Relaxed structures from a DFT study of randomly placed Nb atoms on Sc sites in Al3Sc (Pm-3m); 2.9 per 100 lattice sites, or 12% of the Sc sites

They can include metastable forms, forms that only their symmetry keeps from distorting, and reference structures, such as a clean host or a free molecule. Many lattices were held, and may come from another functional. Learned potentials proposed many of the starting structures, and made any amorphous part.

A periodic cell (156 Al, 6 Nb and 46 Sc atoms), relaxed in PBEsol with the lattice free:
208
Lattice="-0.0009 8.1248 -12.1852 -0.0029 12.1857 8.1225 16.2102 -0.0032 -0.001" pbc="T T T"
Sc 12.17 8.128 -12.179
Al 2.018 8.114 -10.154
Al 6.071 8.123 -10.152
Al 10.136 8.134 -10.151
Al 14.191 8.124 -10.152
Al 4.045 10.155 -10.159
Al 8.109 10.158 -10.151
Al 16.203 10.156 -10.151
Al 12.161 10.17 -10.14
Al 2.021 6.086 -8.094
Al 6.067 6.09 -8.099
Al 10.134 6.09 -8.123
Al 14.194 6.087 -8.124
Sc 0.006 8.111 -8.109
Sc 4.037 8.107 -8.114
Sc 8.099 8.125 -8.113
Sc 12.171 8.118 -8.124
Al 2.023 10.149 -8.113
Al 6.07 10.151 -8.113
Al 10.145 10.167 -8.123
Al 14.178 10.164 -8.124
Sc 0.002 12.187 -8.114
Sc 4.042 12.183 -8.114
Sc 8.101 12.18 -8.121
Nb 12.167 12.197 -8.118
Al 2.02 14.218 -8.117
Al 10.148 14.205 -8.125
Al 14.173 14.207 -8.118
Al 2.021 4.074 -6.055
Al 6.059 4.072 -6.079
Al 14.198 4.053 -6.086
Al 0.021 6.077 -6.069
Al 4.038 6.09 -6.056
Al 8.083 6.093 -6.09
Al 12.167 6.089 -6.094
Al 2.035 8.1 -6.068
Al 6.061 8.113 -6.076
Al 10.136 8.133 -6.091
Al 14.188 8.122 -6.092
Al 4.047 10.139 -6.076
Al -0.001 10.154 -6.089
Al 8.104 10.154 -6.09
Al 12.16 10.169 -6.104
Al 2.02 12.184 -6.087
Al 6.072 12.173 -6.088
Al 10.145 12.185 -6.102
Al 14.176 12.189 -6.101
Al 4.04 14.219 -6.09
Al 8.115 14.211 -6.092
Al 12.161 14.208 -6.103
Al 16.196 14.22 -6.08
Al 2.001 16.25 -6.079
Al 6.077 16.249 -6.094
Al 10.136 16.24 -6.095
Al 14.189 16.24 -6.083
Nb 16.184 4.041 -4.072
Nb 4.06 4.054 -4.061
Sc 8.098 4.06 -4.069
Sc 12.166 4.052 -4.072
Al 2.038 6.076 -4.065
Al 6.049 6.094 -4.065
Al 10.134 6.093 -4.065
Al 14.197 6.079 -4.065
Nb 4.055 8.133 -4.061
Sc 8.109 8.13 -4.062
Sc 12.166 8.13 -4.063
Sc 16.202 8.126 -4.063
Al 2.032 10.141 -4.061
Al 6.064 10.141 -4.061
Al 10.139 10.159 -4.06
Al 14.181 10.156 -4.061
Sc 4.043 12.188 -4.061
Sc 8.109 12.177 -4.061
Sc 12.164 12.191 -4.062
Sc 16.202 12.177 -4.062
Al 2.005 14.226 -4.059
Al 6.078 14.215 -4.059
Al 10.133 14.212 -4.061
Al 14.188 14.218 -4.062
Sc 4.043 16.249 -4.059
Sc 8.112 16.239 -4.061
Sc 12.16 16.234 -4.06
Nb 16.189 16.226 -4.061
Al 2.002 18.266 -4.057
Al 6.073 18.28 -4.06
Al 10.135 18.277 -4.061
Al 14.194 18.263 -4.061
Al 2.023 4.072 -2.074
Al 0.019 6.077 -2.06
Al 4.04 6.092 -2.072
Al 2.035 8.103 -2.059
Al 0.009 2.044 -2.048
Al 4.042 2.045 -2.046
Al 8.095 2.031 -2.035
Al 12.168 2.027 -2.032
Al 6.062 4.069 -2.048
Al 10.131 4.06 -2.037
Al 14.197 4.06 -2.049
Al 8.086 6.093 -2.036
Al 12.167 6.089 -2.037
Al 6.063 8.115 -2.05
Al 10.137 8.134 -2.033
Al 14.182 8.123 -2.034
Al 4.048 10.14 -2.048
Al -0.002 10.156 -2.033
Al 8.105 10.154 -2.033
Al 12.159 10.17 -2.02
Al 2.021 12.185 -2.032
Al 6.071 12.175 -2.032
Al 10.147 12.186 -2.02
Al 14.176 12.192 -2.021
Al 4.038 14.222 -2.029
Al 8.11 14.212 -2.028
Al 12.163 14.207 -2.02
Al 16.202 14.222 -2.041
Al 2.006 16.249 -2.037
Al 6.072 16.249 -2.024
Al 10.133 16.238 -2.028
Al 14.193 16.24 -2.041
Al -0.005 18.265 -2.039
Al 4.034 18.275 -2.029
Al 8.101 18.279 -2.024
Al 12.168 18.274 -2.032
Sc -0.001 0.013 -0.004
Sc 8.106 0.008 0.003
Al 2.023 2.038 -0.023
Al 6.071 2.035 -0.01
Al 10.136 2.035 0.012
Al 14.188 2.035 0.003
Sc 0.004 4.068 -0.01
Sc 4.043 4.069 -0.02
Sc 8.099 4.065 -0.005
Sc 12.166 4.059 -0.006
Al 2.024 6.088 -0.045
Al 6.072 6.091 -0.025
Al 10.133 6.088 0.009
Al 14.187 6.086 -0.005
Sc 0 8.113 -0.02
Sc 4.043 8.114 -0.018
Sc 8.105 8.12 -0.009
Sc 12.165 8.114 -0.001
Al 2.022 10.154 -0.013
Al 6.072 10.152 -0.012
Al 10.147 10.166 -0.003
Al 14.175 10.167 -0.002
Sc 0.006 12.198 -0.002
Sc 4.038 12.193 0
Sc 8.097 12.183 -0.002
Nb 12.175 12.201 0
Al 2.022 14.224 0.015
Al 6.066 14.22 0.01
Al 10.146 14.206 -0.002
Al 14.181 14.209 -0.002
Sc 0.001 16.247 0.012
Sc 8.095 16.246 0.012
Sc 12.17 16.244 -0.002
Sc 4.034 16.255 0.009
Al 2.025 4.06 2.027
Al 6.071 4.062 2.028
Al 10.147 4.06 2.045
Al 14.175 4.058 2.045
Al 4.049 6.092 2.024
Al 8.113 6.09 2.027
Al 12.158 6.078 2.042
Al 16.201 6.087 2.024
Al 2.018 8.124 2.022
Al 6.075 8.12 2.025
Al 10.138 8.12 2.028
Al 14.183 8.122 2.023
Al 4.045 10.153 2.03
Al 8.112 10.153 2.026
Al 12.162 10.167 2.016
Al 16.2 10.151 2.024
Al 2.021 12.204 2.033
Al 6.069 12.192 2.03
Al 10.145 12.181 2.016
Al 14.18 12.187 2.017
Al 0.004 14.226 2.041
Al 4.036 14.236 2.047
Al 8.099 14.214 2.029
Al 12.164 14.205 2.015
Al 10.131 16.236 2.028
Al 10.138 10.156 4.049
Al 10.13 14.213 4.049
Al 6.074 6.091 4.057
Sc 4.041 8.123 4.066
Sc 8.116 8.122 4.054
Sc 12.165 8.128 4.059
Sc 16.196 8.119 4.055
Al 2.014 10.154 4.068
Al 6.074 10.154 4.059
Al 14.186 10.153 4.059
Sc -0.004 12.185 4.06
Sc 4.037 12.189 4.065
Sc 8.103 12.189 4.052
Sc 12.171 12.186 4.059
Al 2.018 14.244 4.059
Al 6.06 14.227 4.062
Al 14.195 14.218 4.05
Al 16.201 10.137 6.102
Al 4.038 10.153 6.094
Al 8.108 10.155 6.087
Al 12.167 10.153 6.094
Al 2.015 12.198 6.088
Al 6.071 12.195 6.089
Al 10.135 12.183 6.091
Al 14.187 12.181 6.092
Sc 4.035 12.188 8.112

A periodic cell (156 Al, 6 Nb and 46 Sc atoms), relaxed in PBEsol with the lattice free:
208
Lattice="-12.181 -8.1229 -4.0577 -8.1205 4.0583 12.1789 -4.0551 12.177 -8.1166" pbc="T T T"
Al -14.226 4.067 -10.129
Al -12.202 6.085 -10.139
Al -14.223 2.037 -8.113
Nb -16.238 4.039 -8.116
Sc -12.184 4.061 -8.115
Al -14.242 6.084 -8.115
Al -10.146 6.085 -8.113
Sc -12.18 8.111 -8.115
Sc -8.104 8.119 -8.108
Al -6.079 10.152 -8.107
Al -12.193 -2.04 -6.088
Al -14.216 -0.01 -6.082
Al -10.155 -0.008 -6.086
Al -16.252 2.041 -6.093
Al -12.188 2.022 -6.088
Al -8.112 2.026 -6.084
Al -18.265 4.058 -6.087
Al -14.228 4.063 -6.099
Al -10.15 4.054 -6.085
Al -20.281 6.069 -6.083
Al -16.248 6.072 -6.112
Al -12.2 6.086 -6.09
Al -8.104 6.089 -6.079
Al -14.227 8.104 -6.101
Al -10.141 8.119 -6.081
Al -6.08 8.12 -6.08
Al -8.104 10.154 -6.079
Al -4.057 10.161 -6.075
Al -6.072 12.185 -6.071
Sc -12.181 -8.117 -4.061
Sc -12.192 -4.064 -4.052
Sc -16.246 -0.008 -4.057
Sc -8.118 -0.002 -4.052
Al -18.274 2.038 -4.06
Al -14.218 2.021 -4.054
Al -10.156 2.024 -4.059
Al -6.072 2.039 -4.054
Sc -16.24 4.053 -4.054
Sc -12.194 4.056 -4.063
Sc -8.114 4.057 -4.055
Nb -4.05 4.051 -4.062
Al -18.278 6.069 -4.078
Al -14.218 6.082 -4.079
Al -10.146 6.088 -4.053
Al -6.07 6.076 -4.056
Al -2.041 6.071 -4.054
Sc -16.25 8.104 -4.071
Sc -12.182 8.115 -4.063
Sc -8.116 12.188 -4.055
Al -14.218 -2.037 -4.039
Al -10.16 -2.038 -4.046
Sc -12.198 -0.014 -4.048
Sc -8.1 8.126 -4.047
Sc -4.061 8.127 -4.05
Al -10.14 10.149 -4.045
Al -6.075 10.169 -4.043
Al -12.18 -6.093 -1.997
Al -14.2 -4.062 -2
Al -10.172 -4.071 -2.008
Al -6.091 -4.06 -2.025
Al -16.242 -2.023 -1.995
Al -12.194 -2.049 -2.006
Al -8.129 -2.034 -2.023
Al -18.258 -0.011 -2.01
Al -14.23 -0.014 -2.009
Al -10.152 -0.015 -2.024
Al -6.085 0.012 -2.025
Al -16.247 2.017 -2.022
Al -12.194 2.024 -2.025
Al -8.105 2.03 -2.026
Al -4.056 2.045 -2.035
Al -14.214 4.046 -2.029
Al -18.28 4.052 -2.042
Al -10.148 4.058 -2.027
Al -6.067 4.055 -2.034
Al -2.04 4.058 -2.038
Al -20.301 6.076 -2.044
Al -16.253 6.084 -2.035
Al -12.175 6.085 -2.026
Al -8.106 6.089 -2.025
Al -4.054 6.073 -2.032
Al -18.276 8.104 -2.038
Al -14.211 8.115 -2.032
Al -10.134 8.126 -2.024
Al -6.084 8.13 -2.023
Al -16.241 10.142 -2.038
Al -12.164 10.145 -2.029
Al -8.102 10.165 -2.015
Al -10.131 12.18 -2.02
Al -14.184 -6.104 0.013
Sc -16.232 -4.081 0.011
Nb -12.193 -4.064 0.009
Al -14.215 -2.035 0.001
Al -10.165 -2.049 0.001
Al -6.087 -2.026 0.004
Nb -16.25 0.011 -0.004
Sc -12.175 -0.002 0.006
Sc -8.12 0.004 0.005
Sc -4.05 0.016 0.011
Al -18.264 2.016 -0.006
Al -14.226 2.015 -0.002
Al -10.144 2.031 0.014
Al -6.081 2.036 0.004
Al -2.028 2.037 0.012
Sc -20.3 4.048 0.006
Sc -12.177 4.05 0.007
Sc -16.249 4.056 -0.008
Sc -8.103 4.063 0.005
Sc -4.054 4.064 0.034
Al -22.329 6.083 -0.002
Al -18.278 6.085 -0.008
Al -14.208 6.082 0.001
Al -10.136 6.085 0.011
Al -6.078 6.085 0.024
Sc -20.311 8.113 0.007
Sc -16.244 8.111 -0.005
Sc -12.164 8.117 0.004
Sc -8.098 8.111 0.011
Al -18.273 10.142 0
Al -14.203 10.146 0
Al -10.125 10.159 0
Sc -12.172 12.182 -0.006
Nb -8.109 12.184 -0.006
Al -10.13 14.201 -0.006
Al -14.202 -4.071 2.012
Al -16.242 -2.022 2
Al -12.193 -2.049 2.012
Al -8.128 -2.033 2.029
Al -18.261 -0.016 2.008
Al -14.224 -0.012 2.008
Al -10.147 0 2.031
Al -6.087 0.006 2.034
Al -20.301 2.023 2.033
Al -16.242 2.015 2.016
Al -12.177 2.027 2.032
Al -8.118 2.042 2.047
Al -4.045 2.031 2.04
Al -18.273 4.048 2.034
Al -14.21 4.045 2.029
Al -22.332 4.055 2.036
Al -10.133 4.057 2.048
Al -20.311 6.083 2.035
Al -16.241 6.085 2.031
Al -12.166 6.084 2.03
Al -18.273 8.114 2.034
Al -14.202 8.117 2.031
Al -10.138 8.118 2.03
Al -16.233 10.144 2.033
Al -12.162 10.15 2.029
Al -8.11 10.158 2.021
Al -14.197 12.177 2.033
Al -10.133 12.18 2.016
Al -12.16 14.209 2.027
Al -6.094 4.073 2.062
Al -8.103 6.074 2.055
Sc -16.238 -4.062 4.027
Al -18.266 -2.037 4.034
Al -14.215 -2.038 4.036
Al -10.157 -2.035 4.046
Sc -20.292 -0.013 4.048
Sc -16.242 -0.013 4.044
Sc -12.182 -0.007 4.043
Al -14.209 2.022 4.049
Sc -8.116 -0.005 4.063
Al -18.271 2.02 4.054
Al -10.137 2.038 4.063
Al -6.097 2.038 4.068
Sc -20.311 4.048 4.061
Sc -16.236 4.05 4.06
Sc -12.181 4.059 4.063
Nb -8.117 4.057 4.079
Al -18.269 6.083 4.065
Al -14.206 6.086 4.069
Al -10.134 6.079 4.066
Al -6.088 6.088 4.06
Sc -16.231 8.116 4.07
Sc -12.163 8.114 4.058
Sc -8.125 8.126 4.059
Al -14.197 10.146 4.072
Al -10.148 10.149 4.057
Sc -12.169 12.179 4.067
Al -18.269 -4.075 6.081
Al -20.31 -2.032 6.087
Al -16.241 -2.038 6.084
Al -18.276 -0.004 6.09
Al -14.212 -0.007 6.085
Al -10.15 0.004 6.082
Al -16.244 2.021 6.093
Al -12.171 2.026 6.084
Al -8.118 2.037 6.081
Al -14.208 4.062 6.092
Al -10.139 4.062 6.082
Al -6.095 4.067 6.07
Al -12.17 6.096 6.1
Al -8.112 6.08 6.072
Al -14.19 8.114 6.104
Al -10.154 8.112 6.097
Al -12.176 10.133 6.104
Al -18.282 -2.032 8.144
Sc -16.253 -0.01 8.131
Sc -12.177 0 8.115
Al -14.21 2.027 8.123
Al -10.146 2.031 8.108
Sc -12.171 4.059 8.116
Sc -8.114 4.064 8.11
Al -10.155 6.099 8.114
Al -10.145 4.072 10.148
Al -12.178 2.034 10.152

A periodic cell (156 Al, 6 Nb and 46 Sc atoms), relaxed in PBEsol with the lattice free:
208
Lattice="-4.0636 12.1791 -0.0008 0.0019 0.0016 -16.2303 -16.2507 -4.0585 0.0022" pbc="T T T"
Nb -4.046 -0.008 -16.225
Al -16.276 -2.028 -14.207
Al -12.173 -2.023 -14.203
Al -8.108 -2.014 -14.226
Al -14.219 0.003 -14.205
Al -10.133 0.002 -14.222
Al -6.086 0.013 -14.245
Al -2.049 0.011 -14.219
Al -16.263 2.028 -14.205
Al -12.173 2.028 -14.206
Al -8.096 2.014 -14.236
Al -4.076 2.031 -14.242
Al -10.147 4.05 -14.213
Al -6.081 4.036 -14.235
Al -18.289 4.055 -14.207
Al -14.217 4.065 -14.204
Al -2.053 4.052 -14.224
Al -16.248 6.095 -14.204
Al -12.186 6.094 -14.212
Al -8.115 6.089 -14.215
Al -4.068 6.076 -14.222
Al -18.284 8.121 -14.203
Al -14.209 8.131 -14.212
Al -10.151 8.142 -14.215
Al -6.096 8.12 -14.21
Al -8.131 10.167 -14.221
Al -4.072 10.152 -14.207
Al -14.224 -2.022 -12.16
Al -10.148 -2.023 -12.185
Sc -16.265 -0.001 -12.184
Sc -12.185 0.001 -12.174
Sc -8.109 0.006 -12.191
Sc -4.062 0.013 -12.183
Sc -0.013 0.014 -12.178
Al -14.223 2.025 -12.162
Al -10.149 2.027 -12.185
Al -6.087 2.031 -12.215
Al -2.039 2.035 -12.186
Sc -8.111 4.048 -12.195
Sc -16.255 4.051 -12.17
Sc -12.183 4.052 -12.174
Sc -4.065 4.05 -12.183
Al -18.286 6.095 -12.174
Al -14.216 6.092 -12.175
Al -10.151 6.089 -12.174
Al -6.093 6.085 -12.187
Al -2.037 6.085 -12.176
Sc -16.249 8.131 -12.173
Sc -12.178 8.133 -12.186
Sc -8.124 8.126 -12.19
Sc -4.065 8.114 -12.18
Al -10.15 10.157 -12.199
Al -6.094 10.157 -12.181
Al -16.255 -2.013 -10.13
Al -12.197 -2.023 -10.138
Al -8.12 -2.027 -10.143
Al -14.235 0 -10.126
Al -10.15 0 -10.145
Al -6.086 0.004 -10.145
Al -2.037 0.012 -10.141
Al -16.254 2.015 -10.129
Al -12.196 2.026 -10.14
Al -8.121 2.03 -10.148
Al -4.055 2.031 -10.144
Al -18.285 4.053 -10.141
Al -14.218 4.051 -10.14
Al -10.15 4.063 -10.142
Al -6.096 4.061 -10.145
Al -2.027 4.06 -10.133
Al -16.249 6.095 -10.141
Al -12.183 6.091 -10.14
Al -8.128 6.089 -10.147
Al -4.058 6.088 -10.142
Al -18.287 8.135 -10.14
Al -14.212 8.122 -10.14
Al -10.153 8.117 -10.145
Al -6.096 8.122 -10.145
Al -8.121 10.158 -10.144
Al -4.067 10.152 -10.143
Al -14.233 -2.011 -8.111
Al -10.149 -2.028 -8.101
Nb -16.254 0.004 -8.112
Sc -12.177 0.002 -8.105
Sc -8.115 -0.004 -8.101
Sc -4.064 0.002 -8.098
Sc -0.008 -0.002 -8.107
Al -18.275 2.018 -8.111
Al -14.232 2.014 -8.112
Al -10.15 2.03 -8.102
Al -6.095 2.03 -8.102
Al -2.024 2.044 -8.113
Sc -16.252 4.064 -8.112
Sc -12.183 4.054 -8.103
Sc -8.123 4.062 -8.101
Sc -4.073 4.061 -8.105
Al -18.286 6.093 -8.11
Al -14.213 6.095 -8.111
Al -10.152 6.09 -8.101
Al -6.1 6.092 -8.103
Sc -16.252 8.133 -8.107
Sc -12.174 8.128 -8.096
Sc -8.13 8.127 -8.104
Sc -4.066 8.114 -8.107
Al -10.152 10.152 -8.089
Al -6.1 10.151 -8.102
Al -16.255 -2.015 -6.092
Al -12.19 -2.022 -6.082
Al -8.107 -2.011 -6.055
Al -14.235 0 -6.094
Al -10.139 0.003 -6.065
Al -6.1 -0.008 -6.054
Al -2.039 0.001 -6.077
Al -16.255 2.014 -6.096
Al -12.187 2.028 -6.08
Al -8.12 2.019 -6.063
Al -4.064 2.031 -6.077
Al -18.286 4.052 -6.081
Al -14.217 4.051 -6.081
Al -10.148 4.061 -6.075
Al -6.097 4.059 -6.075
Al -2.029 4.06 -6.092
Al -16.25 6.096 -6.082
Al -12.173 6.091 -6.076
Al -8.126 6.1 -6.062
Al -4.067 6.084 -6.079
Al -18.289 8.133 -6.08
Al -14.213 8.131 -6.077
Al -10.139 8.133 -6.055
Al -6.11 8.12 -6.065
Al -8.136 10.141 -6.054
Al -4.078 10.148 -6.079
Al -14.226 -2.024 -4.064
Sc -12.189 0.001 -4.056
Nb -8.122 0.014 -4.055
Al -14.222 2.026 -4.065
Sc -16.256 4.05 -4.056
Sc -12.171 4.052 -4.054
Al -18.288 6.093 -4.054
Al -14.215 6.093 -4.053
Al -10.138 6.1 -4.053
Al -2.041 6.081 -4.055
Sc -16.245 8.138 -4.054
Al -10.135 -2.006 -4.045
Sc -16.265 -0.003 -4.045
Sc -4.061 0.015 -4.049
Sc -0.023 0.004 -4.05
Al -10.138 2.015 -4.043
Al -6.101 2.012 -4.018
Al -2.042 2.032 -4.043
Sc -8.111 4.046 -4.036
Sc -4.08 4.047 -4.047
Al -6.104 6.093 -4.047
Sc -12.177 8.132 -4.044
Nb -8.122 8.109 -4.038
Sc -4.07 8.111 -4.05
Al -6.117 10.138 -4.044
Al -10.148 10.167 -4.031
Al -16.279 -2.03 -2.024
Al -12.165 -2.021 -2.031
Al -8.095 -1.992 -2.041
Al -14.221 0.001 -2.027
Al -10.123 0.004 -2.03
Al -6.092 -0.001 -2.011
Al -2.058 -0.001 -2.015
Al -16.265 2.026 -2.024
Al -12.164 2.025 -2.032
Al -8.098 1.997 -2.017
Al -4.087 2.019 -1.997
Al -10.147 4.044 -2.028
Al -6.087 4.03 -2.013
Al -2.056 4.048 -2.016
Al -18.289 4.053 -2.025
Al -14.217 4.061 -2.03
Al -16.25 6.094 -2.028
Al -12.177 6.093 -2.03
Al -8.118 6.096 -2.035
Al -4.076 6.072 -2.022
Al -18.287 8.121 -2.029
Al -14.21 8.144 -2.029
Al -6.112 8.124 -2.038
Al -10.137 8.159 -2.045
Al -4.085 10.149 -2.03
Al -8.147 10.162 -2.031
Al -14.222 -2.028 0
Al -10.131 -2.014 -0.014
Sc -16.261 -0.003 0
Sc -12.177 -0.001 -0.006
Nb -8.123 -0.015 -0.008
Sc -0.017 0 -0.006
Al -14.218 2.027 0
Al -10.131 2.013 -0.011
Al -6.082 2.004 -0.013
Al -2.068 2.029 -0.003
Sc -16.258 4.055 -0.001
Sc -12.171 4.054 -0.009
Sc -8.12 4.057 -0.015
Nb -4.079 4.072 -0.018
Al -18.287 6.092 0.001
Al -14.211 6.097 -0.001
Al -10.15 6.091 -0.013
Al -6.092 6.074 -0.01
Al -2.055 6.076 -0.003
Sc -16.239 8.133 -0.006
Sc -12.167 8.135 -0.019
Sc -8.128 8.126 -0.011
Sc -4.083 8.123 -0.011
Al -10.145 10.184 -0.027
Al -6.115 10.163 -0.014
